First-principles data

* Ba1 Cr1 O6 Se1 (space group C2), neutral interstitial copper (Cu_i), cell size N_atoms = 27: HSE06 (remark: doubtful) computed widest DOS gap near the Fermi level E_F 2.156 eV, computed HOMO-LUMO gap 2.156 eV, total spin magnetic moment of the cell 7 μ_B, largest local magnetic moment (spin contribution) 2.839 μ_B
* AgCuSbS4 (space group Imma), neutral Ag vacancy, 28-atom cell: v2-sregTM near-Fermi-level density of states (DOS, window half-width ≈ 0.4 eV) 0.391 states/eV per atom
* (010)-oriented B1 Pt2 surface (space group Fddd), film thickness 10.7 Å: rVV10 near-Fermi-level density of states (DOS, window half-width ≈ 0.2 eV) 0.389 states/eV per atom
* Nb1 Ni4 Rh1 (space group F-43m), cobalt substitutional on rhodium (CoRh), substituted fraction x = 1/4: BEEF-vdW (remark: doubtful) substitution energy 0.7 eV
* ordered In0.4Ga0.6P0.8As0.2 (space group Imm2): PET-OMAD-S (machine-learned potential) bulk modulus 69 GPa
* Pt3TeS5 (space group Cm): r2SCAN+D3(BJ) unit-cell parameter a 12.11 Å, b 3.629 Å, c 8.194 Å, calculated density 8.154 g/cm3, average nearest-neighbor distance 2.413 Å, cell angle beta (conventional cell) 98.93 deg
* (110)-oriented Ge5 Te6 surface (space group C2/m), film thickness 17.5 Å: GGA-PBEsol γ_surf 0.3 J/m2
* La2SeF2Cl2 (space group R-3m): r2SCAN+D3(BJ) average volume per atom 23 Å3/atom
* calcium fluorotitanate, (001) surface slab, around 8 angstroms thick, outermost fluorine swapped out for chlorine: HSE06 computed direct band gap 4.849 eV
* B1 Ce1 Ni4 (space group P6/mmm): r²SCAN unit-cell parameter a 4.957 Å, c 6.964 Å [lab value: a = 5.005 Å (298 K)]
* silicon diphosphate (space group P21/c), bismuth substitutional on silicon (BiSi), substituted fraction x = 1/4: HSE06 (remark: doubtful: a hybrid seldom loses a moment, so this one has probably kept a false state from its start) computed widest DOS gap near the Fermi level E_F 4.703 eV, computed HOMO-LUMO gap 0.000 eV, total spin magnetic moment of the cell 0.000 μ_B, largest local magnetic moment (spin contribution) 0.000 μ_B
* La4PdAg3 (space group P4/mmm), Li substituting for Ag (14-fold site), 1 in 12: r²SCAN near-Fermi-level density of states (DOS, window half-width ≈ 0.4 eV) 0.919 states/eV per atom
* CsAc2F7 (space group Cmmm), (100) surface, 11.6 Å film: HISS+SOC ionization potential 9.3 eV
* Cd1 Mg1 S6 Zn4 (space group P3m1), neutral interstitial hydrogen (H_i), cell size N_atoms = 36: GGA-PBEsol (remark: doubtful: the moment doesn't fit the electron count, so bands are partly filled on this k-mesh) total spin magnetic moment of the cell 0.875 μ_B, largest local magnetic moment (spin contribution) 0.134 μ_B
* ordered In0.5Ga0.5N (space group Cc), neutral gallium vacancy (VGa) (site 2 of 2), 32-atom host supercell, chemical potentials taken from the elemental phases: WC (remark: doubtful: it includes the strain energy of another functional's geometry) E_f 7.4 eV
* P4 Sr1 (space group P-1), potassium substitutional on strontium (KSr), substituted fraction x = 1/6: r²SCAN computed widest DOS gap near the Fermi level E_F 0.515 eV, computed HOMO-LUMO gap 0.000 eV
* SnGeSeTe (space group R3m), (010) surface, 6.3 Å film: GGA-PBEsol ionization potential 4.5 eV
* (10-10)-oriented Al1 Sb2 Sr6 surface (space group P-62m), film thickness 7.5 Å: BLYP (remark: doubtful: it includes the strain energy of another functional's geometry) γ_surf 0.4 J/m2
* Nb2CrMo3 (space group R-3m): PET-OMat-S (machine-learned potential) average volume per atom 16 Å3/atom
* Ca1 Ir2 Nb2 (space group I4/mmm), neutral niobium vacancy (VNb), 25-atom host supercell, chemical potentials taken from the elemental phases: GGA-PBEsol E_f 2.6 eV
* Nb2SSe3 (space group P-6m2), neutral Se vacancy (site 3 of 3), 36-atom cell: MVS near-Fermi-level density of states (DOS, window half-width ≈ 0.4 eV) 0.675 states/eV per atom
* Ca2IrAgC (space group P4/mmm), Pt substituting for Ag, 1 in 6: r2SCAN+SOC near-Fermi-level density of states (DOS, window half-width ≈ 0.4 eV) 0.349 states/eV per atom
* (001)-oriented O5 Si2 Zn1 surface (space group Cmcm), film thickness 9.7 Å: LDA ionization potential 7.6 eV
* (11-20)-oriented Ni1 Rh3 Ru4 surface (space group P-6m2), film thickness 5.4 Å: r²SCAN near-Fermi-level density of states (DOS, window half-width ≈ 0.2 eV) 1.264 states/eV per atom, spin polarization around the Fermi energy -12.99 %, largest local magnetic moment (spin contribution) 1.004 μ_B
* Br2 F4 Rb2 Se1 (space group I4/mmm), neutral bromine vacancy (VBr), cell size N_atoms = 36: HSE06 (remark: doubtful) computed widest DOS gap near the Fermi level E_F 1.919 eV
* Al1 Ga1 Ni3 Zn2 (space group C2/m): vdW-DF3-opt1 near-Fermi-level density of states (DOS, window half-width ≈ 0.4 eV) 0.472 states/eV per atom
* (110)-oriented Mg1 N1 Ni1 surface (space group P4/mmm), film thickness 11.0 Å: LDA work function 4.3 eV
* TaCrN (space group P31m), (10-10) surface, 13.1 Å film: GGA-PBEsol work function 4.0 eV
* P1 Te1 Y2 (space group P63/mmc), dysprosium substitutional on yttrium (DyY), substituted fraction x = 1/16: HISS total spin magnetic moment of the cell 7.531 μ_B, largest local magnetic moment (spin contribution) 5.084 μ_B
* C7 Mo5 W2 (space group P-6m2), tantalum substitutional on molybdenum (TaMo) (site 1 of 3), Ta doping level: 6.67%: HSE06 near-Fermi-level density of states (DOS, window half-width ≈ 0.4 eV) 0.170 states/eV per atom
* Nb1 Ni7 (space group P-6m2), copper substitutional on nickel (CuNi) (site 3 of 3), substituted fraction x = 1/21: r²SCAN substitution energy 0.2 eV
* (100)-oriented N4 Nb1 Zr4 surface (space group I4/m), film thickness 3.5 Å: r2SCAN+D3(BJ)+SOC work function 2.8 eV